Computed values

Crystal & Symmetry & Functional & Result \\
\hline
Y3MgAl & Cmcm, no. 63 & DFT-r2SCAN & states at the Fermi level per eV per atom of its element (Y 4d) 0.79; states at the Fermi level per eV per atom of its element (Al 3p) 0.18 \\
CaRuGa & P4/nmm, no. 129 & DFT-r2SCAN & states at the Fermi level per eV per atom of its element (Ca 3d) 0.28; states at the Fermi level per eV per atom of its element (Ru 4d) 0.74; states at the Fermi level per eV per atom of its element (Ga 4s) 0.046; states at the Fermi level per eV per atom of its element (Ga 4p) 0.42 \\
Y4Fe4Ga & C2/m & DFT-r2SCAN & states at the Fermi level per eV per atom of its element (Y 4d) 0.56; states at the Fermi level per eV per atom of its element (Fe 3d) 0.68; states at the Fermi level per eV per atom of its element (Ga 4s) 0.020; states at the Fermi level per eV per atom of its element (Ga 4p) 0.34 \\
CaNi2Al4 & Pnma & DFT-r2SCAN & states at the Fermi level per eV per atom of its element (Ca 3d) 0.38; states at the Fermi level per eV per atom of its element (Ni 3d) 0.33; states at the Fermi level per eV per atom of its element (Al 3p) 0.30 \\
CaZrPt2 & P4/mmm, no. 123 & DFT-r2SCAN & states at the Fermi level per eV per atom of its element (Ca 3d) 0.38; states at the Fermi level per eV per atom of its element (Zr 4d) 0.83; states at the Fermi level per eV per atom of its element (Pt 5d) 0.22 \\
La4Ir2Pt & I-42d, no. 122 & DFT-r2SCAN & states at the Fermi level per eV per atom of its element (La 5d) 0.18; states at the Fermi level per eV per atom of its element (La 4f) 0.023; states at the Fermi level per eV per atom of its element (Ir 5d) 0.052; states at the Fermi level per eV per atom of its element (Pt 5d) 0.032 \\
niobium indium carbide & R-3m, no. 166 & DFT-r2SCAN & states at the Fermi level per eV per atom of its element (Nb 4d) 0.69; states at the Fermi level per eV per atom of its element (In 5s) 0.087; states at the Fermi level per eV per atom of its element (In 5p) 0.18; states at the Fermi level per eV per atom of its element (C 2p) 0.093 \\
Sc3ZrZn4 & P4/mmm & DFT-r2SCAN & states at the Fermi level per eV per atom of its element (Sc 3d) 1.14; states at the Fermi level per eV per atom of its element (Zr 4d) 1.13; states at the Fermi level per eV per atom of its element (Zn 3d) 0.018 \\
SrAu2In3 & C2/m, no. 12 & DFT-r2SCAN & states at the Fermi level per eV per atom of its element (Sr 4d) 0.38; states at the Fermi level per eV per atom of its element (Au 5d) 0.076; states at the Fermi level per eV per atom of its element (In 5s) 0.072; states at the Fermi level per eV per atom of its element (In 5p) 0.38 \\
MnRu2 & Cm, no. 8 & DFT-r2SCAN & states at the Fermi level per eV per atom of its element (Mn 3d) 0.48; states at the Fermi level per eV per atom of its element (Ru 4d) 0.73 \\
PtCu6Au5 & Immm, no. 71 & DFT-r2SCAN & states at the Fermi level per eV per atom of its element (Pt 5d) 0.23; states at the Fermi level per eV per atom of its element (Cu 3d) 0.099; states at the Fermi level per eV per atom of its element (Au 5d) 0.057 \\
Pt5Cu2In & Pbam, no. 55 & DFT-r2SCAN & states at the Fermi level per eV per atom of its element (Pt 5d) 0.55; states at the Fermi level per eV per atom of its element (Cu 3d) 0.24; states at the Fermi level per eV per atom of its element (In 5s) 0.054; states at the Fermi level per eV per atom of its element (In 5p) 0.29 \\
GdMgAg2 & Fm-3m & DFT-r2SCAN & states at the Fermi level per eV per atom of its element (Gd 5d) 1.59; states at the Fermi level per eV per atom of its element (Gd 4f) 0.040; states at the Fermi level per eV per atom of its element (Ag 4d) 0.061 \\
cubic vanadium nitride & - & DFT-r2SCAN & states at the Fermi level per eV per atom of its element (V 3d) 1.31; states at the Fermi level per eV per atom of its element (N 2p) 0.26 \\
Co3Al4 & R-3m, no. 166 & DFT-r2SCAN & states at the Fermi level per eV per atom of its element (Co 3d) 1.06; states at the Fermi level per eV per atom of its element (Al 3p) 0.25 \\
MoNi6Rh & Fmmm & DFT-r2SCAN & states at the Fermi level per eV per atom of its element (Mo 4d) 0.49; states at the Fermi level per eV per atom of its element (Ni 3d) 0.88; states at the Fermi level per eV per atom of its element (Rh 4d) 0.99 \\
Y6PdAs2Se3 & C2/m, no. 12 & DFT-r2SCAN & states at the Fermi level per eV per atom of its element (Y 4d) 0.77; states at the Fermi level per eV per atom of its element (Pd 4d) 0.097; states at the Fermi level per eV per atom of its element (As 4s) 0.004; states at the Fermi level per eV per atom of its element (As 4p) 0.076; states at the Fermi level per eV per atom of its element (Se 4p) 0.069 \\
ordered Hg0.8Cd0.2Se & P3m1, no. 156 & r2SCAN+rVV10 & states at the Fermi level per eV per atom of its element (Hg 5d) 0.002; states at the Fermi level per eV per atom of its element (Cd 4d) 0.00; states at the Fermi level per eV per atom of its element (Se 4p) 0.008 \\
HfZnGe2 & P4/nmm, no. 129 & DFT-r2SCAN & states at the Fermi level per eV per atom of its element (Hf 5d) 0.22; states at the Fermi level per eV per atom of its element (Zn 3d) 0.005; states at the Fermi level per eV per atom of its element (Ge 4s) 0.022; states at the Fermi level per eV per atom of its element (Ge 4p) 0.14 \\
Ca3Ag2Al4 & C2/m, no. 12 & DFT-r2SCAN & states at the Fermi level per eV per atom of its element (Ca 3d) 0.36; states at the Fermi level per eV per atom of its element (Ag 4d) 0.046; states at the Fermi level per eV per atom of its element (Al 3p) 0.52 \\
A15 Mo3Ga & Pm-3n & DFT-r2SCAN & states at the Fermi level per eV per atom of its element (Mo 4d) 0.51; states at the Fermi level per eV per atom of its element (Ga 4s) 0.012; states at the Fermi level per eV per atom of its element (Ga 4p) 0.15 \\
Mg5Rh6Sn & Cmmm, no. 65 & DFT-r2SCAN & states at the Fermi level per eV per atom of its element (Rh 4d) 0.45; states at the Fermi level per eV per atom of its element (Sn 5s) 0.044; states at the Fermi level per eV per atom of its element (Sn 5p) 0.28 \\
YIr4Si2 & P4_2/mnm, no. 136 & DFT-r2SCAN & states at the Fermi level per eV per atom of its element (Y 4d) 0.18; states at the Fermi level per eV per atom of its element (Ir 5d) 0.61; states at the Fermi level per eV per atom of its element (Si 3p) 0.13 \\
Y2ScSb2 & P4/mbm, no. 127 & r2SCAN+rVV10 & states at the Fermi level per eV per atom of its element (Y 4d) 0.66; states at the Fermi level per eV per atom of its element (Sc 3d) 1.08; states at the Fermi level per eV per atom of its element (Sb 5s) 0.005; states at the Fermi level per eV per atom of its element (Sb 5p) 0.042 \\
Heusler ScPd2Al & Fm-3m, no. 225 & DFT-r2SCAN & states at the Fermi level per eV per atom of its element (Sc 3d) 0.61; states at the Fermi level per eV per atom of its element (Pd 4d) 0.23; states at the Fermi level per eV per atom of its element (Al 3p) 0.51 \\
V3Sb2 & C2/m & DFT-r2SCAN & states at the Fermi level per eV per atom of its element (V 3d) 0.65; states at the Fermi level per eV per atom of its element (Sb 5s) 0.013; states at the Fermi level per eV per atom of its element (Sb 5p) 0.14 \\
LaPd3Zn2 & P6/mmm, no. 191 & DFT-r2SCAN & states at the Fermi level per eV per atom of its element (La 5d) 0.72; states at the Fermi level per eV per atom of its element (La 4f) 0.13; states at the Fermi level per eV per atom of its element (Pd 4d) 0.16; states at the Fermi level per eV per atom of its element (Zn 3d) 0.010 \\
ScMg2Hf & P4mm, no. 99 & DFT-r2SCAN & states at the Fermi level per eV per atom of its element (Sc 3d) 0.49; states at the Fermi level per eV per atom of its element (Hf 5d) 0.40 \\
Sc3CNS & P-3m1, no. 164 & DFT-r2SCAN & states at the Fermi level per eV per atom of its element (Sc 3d) 0.27; states at the Fermi level per eV per atom of its element (C 2p) 0.69; states at the Fermi level per eV per atom of its element (N 2p) 0.022; states at the Fermi level per eV per atom of its element (S 3p) 0.050 \\
Cr3VTe8 & P-1, no. 2 & r2SCAN+rVV10 & states at the Fermi level per eV per atom of its element (Cr 3d) 0.27; states at the Fermi level per eV per atom of its element (V 3d) 0.79; states at the Fermi level per eV per atom of its element (Te 5s) 0.007; states at the Fermi level per eV per atom of its element (Te 5p) 0.38 \\
Ce2Sb & I4/mmm, no. 139 & r2SCAN+rVV10 & states at the Fermi level per eV per atom of its element (Ce 5d) 0.81; states at the Fermi level per eV per atom of its element (Ce 4f) 0.99; states at the Fermi level per eV per atom of its element (Sb 5s) 0.007; states at the Fermi level per eV per atom of its element (Sb 5p) 0.089 \\
Nb4Ru4Ir & I4/mmm, no. 139 & DFT-r2SCAN & states at the Fermi level per eV per atom of its element (Nb 4d) 0.38; states at the Fermi level per eV per atom of its element (Ru 4d) 0.66; states at the Fermi level per eV per atom of its element (Ir 5d) 0.54 \\